According to DFT-HSE06, the (001) VCr3 surface (space group Cmcm) (4.0 Å film) has a density of states N(E) averaged over approximately EF ± 0.2 eV of 0.750 states/eV per atom.

According to DFT-r2SCAN, a (001) film of TiTa2W8 (about 14 Å thick (on the ordered crystal's own axes), with Mo for the outermost W) has a density of states N(E) averaged over approximately EF ± 0.2 eV of 0.707 states/eV per atom.

At the SOGGA level, MgYAl (space group P63/mmc) shows a density of states N(E) averaged over approximately EF ± 0.2 eV of 0.331 states/eV per atom.

At the DFT-r2SCAN level, the (110) surface of MnFe3Co (space group Imm2) (6.0 Å film) shows a density of states N(E) averaged over approximately EF ± 0.2 eV of 0.934 states/eV per atom, a spin polarization near the Fermi level of -67.77 % and a maximum local spin moment of 3.442 μ_B.

According to DFT-r2SCAN, the (100) surface of In3Ga2Sn2 (space group C2/m) (10.2 Å film) (remark: doubtful) has a density of states N(E) averaged over approximately EF ± 0.2 eV of 0.404 states/eV per atom.

At the DFT-HSE06 level, CaCuBi (space group P4/nmm) shows a density of states N(E) averaged over approximately EF ± 0.2 eV of 0.060 states/eV per atom.

According to mBEEF, the (10-11) Y2Pd6B surface (space group R-3m) (9.7 Å film) (remark: doubtful) has a density of states N(E) averaged over approximately EF ± 0.2 eV of 0.333 states/eV per atom.

According to DFT-r2SCAN, PtAgBi6 (space group R-3) has a density of states N(E) averaged over approximately EF ± 0.2 eV of 0.483 states/eV per atom, a Hill shear modulus of 8.36 GPa, a Hill-averaged Young's modulus of 23.68 GPa, a C11 of 69.41 GPa, a C12 of 59.26 GPa and a C13 of 42.43 GPa.

According to BEEF-vdW, TaW5 (space group C2/m) has a density of states N(E) averaged over approximately EF ± 0.2 eV of 0.375 states/eV per atom.

At the DFT (LDA) level, the (100) CaPtZnAl2 surface (space group I4mm) (12.4 Å film) shows a density of states N(E) averaged over approximately EF ± 0.2 eV of 0.573 states/eV per atom.

At the DFT-PBEsol level, the (001) CeSb surface (space group Fm-3m) (6.3 Å film) shows a density of states N(E) averaged over approximately EF ± 0.2 eV of 4.322 states/eV per atom, a spin polarization near the Fermi level of 93.44 % and a maximum local spin moment of 0.859 μ_B.

According to r²SCAN+D3(BJ)-ATM, Zr3MoAl2N2 (space group P3m1) has a density of states N(E) averaged over approximately EF ± 0.2 eV of 0.368 states/eV per atom.

At the DFT (LDA) level, a slab model of the (10-10) surface of CoAuSn4 (about 8 Å thick ({211} on the underlying cubic axes), with Sb for the outermost Sn) (remark: doubtful: a label or description may not fit the structure that was computed) shows a density of states N(E) averaged over approximately EF ± 0.2 eV of 0.565 states/eV per atom.

According to DFT-PBEsol, a slab model of the (110) surface of TaNiAl2 (about 8 Å thick (on the ordered crystal's own axes), with Ga for the outermost Al) has a density of states N(E) averaged over approximately EF ± 0.2 eV of 0.544 states/eV per atom.

At the DFT-HSE06 level, Cu2Zn3 (space group Fdd2) shows a density of states N(E) averaged over approximately EF ± 0.2 eV of 0.181 states/eV per atom.

According to r²SCAN+rVV10, Ta2Cr (space group I4/mmm) has a density of states N(E) averaged over approximately EF ± 0.2 eV of 1.107 states/eV per atom and an avg. Fermi velocity vF of 3.848 10⁵ m/s.

At the DFT-HSE06 level, the (100) CoPt4Ni4 surface (space group I4/mmm) (7.9 Å film) shows a density of states N(E) averaged over approximately EF ± 0.2 eV of 0.292 states/eV per atom, a spin polarization near the Fermi level of -22.12 % and a maximum local spin moment of 2.435 μ_B.

At the r²SCAN+D4 level, the (110) MgAu2Bi surface (space group P4/mmm) (7.3 Å film) shows a density of states N(E) averaged over approximately EF ± 0.2 eV of 0.365 states/eV per atom.

According to DFT-PBEsol, the (101) Zr5Ru4Ni surface (space group P4/mmm) (9.5 Å film) (remark: doubtful) has a density of states N(E) averaged over approximately EF ± 0.2 eV of 0.836 states/eV per atom.

At the DFT (LDA) level, the (100) NpAu2Si2 surface (space group I4/mmm) (8.3 Å film) shows a density of states N(E) averaged over approximately EF ± 0.2 eV of 2.222 states/eV per atom, a spin polarization near the Fermi level of 84.66 % and a maximum local spin moment of 3.786 μ_B.

According to vdW-DF, the (110) surface of Hf4CuZn (space group P4/mmm) (8.9 Å film) has a density of states N(E) averaged over approximately EF ± 0.2 eV of 1.116 states/eV per atom.

According to r²SCAN+D3(BJ), a two-dimensional (2D) nanosheet of MoVS3Se (space group Cm) (1 layer) has a density of states N(E) averaged over approximately EF ± 0.2 eV of 0.539 states/eV per atom.

According to HISS, the (100) LaIr2GaGe surface (space group P4/nmm) (8.4 Å film) has a density of states N(E) averaged over approximately EF ± 0.2 eV of 0.364 states/eV per atom.

At the r²SCAN+SOC level, the (10-10) Sc6PtTe2 surface (space group P-62m) (20.1 Å film) shows a density of states N(E) averaged over approximately EF ± 0.2 eV of 1.060 states/eV per atom.